crystal & symmetry & theory & result & experiment \\
\hline
BiCu2SbSe4 & Pmn21, orthorhombic & r2SCAN & electronic part of the relative permittivity (ε_el) 12.31; lowest optical phonon frequency at Γ 25 1/cm; highest phonon frequency at Γ with the non-analytical term correction 213 1/cm & - \\
potassium palladium telluride (K2PdTe) & Cmcm, orthorhombic & r2SCAN & electronic part of the relative permittivity (ε_el) 6.18 & - \\
BiBr2F & Immm, orthorhombic & r2SCAN & electronic part of the relative permittivity (ε_el) 4.40 & - \\
NaSbP2Se6 & P21, monoclinic & r2SCAN & electronic part of the relative permittivity (ε_el) 6.93; lowest optical phonon frequency at Γ 26 1/cm; highest phonon frequency at Γ with the non-analytical term correction 526 1/cm & - \\
calcium cadmium antimonide (Ca2CdSb2) & Cmc21, orthorhombic & r2SCAN & electronic part of the relative permittivity (ε_el) 10.98 & - \\
lanthanum nitride (LaN) & Cmcm, orthorhombic & r2SCAN & electronic part of the relative permittivity (ε_el) 8.25; lowest optical phonon frequency at Γ 47 1/cm; highest phonon frequency at Γ with the non-analytical term correction 532 1/cm; average frequency of the IR-active modes 140 1/cm & - \\
lead sulfide (PbS) & Cmcm, orthorhombic & r2SCAN & electronic part of the relative permittivity (ε_el) 11.38; lowest optical phonon frequency at Γ -29 1/cm; highest phonon frequency at Γ with the non-analytical term correction 269 1/cm & PbS (cubic, Fm-3m): electronic permittivity 17 \\
Sr2NiZrO6 & R-3 & r2SCAN & electronic part of the relative permittivity (ε_el) 7.08; frequency of the lowest-lying optical mode 27 1/cm; highest phonon frequency at Γ with the non-analytical term correction 799 1/cm; largest principal refractive index 2.66; maximum principal value of the zirconium Born effective charge tensor 7.56 e & - \\